Simulation summary

HSE06 run on tetragonal HfSiO4 (space group I41/amd, No. 141), H_i-La_Hf complex, lowest-energy configuration for each charge state (remark: not checked against measurements) finished: relaxation volume (charge +2, Fermi level at the valence band top) = 20.2 Å³, relaxation volume (charge +2, Fermi level at the conduction band bottom) = 28.1 Å³